First-principles data

Within HSE06, hexagonal zirconium niobium aluminum carbide (ZrNb2AlC2) (P63/mmc) is found to have a calculated band gap Eg of 0.0 eV.
Sr2Cu (Pnnm) (on the lattice of Sr2Au) was studied in r2SCAN, where its mean density of states in a window of roughly ±0.2 eV centred on EF equals 0.659 states/eV per atom.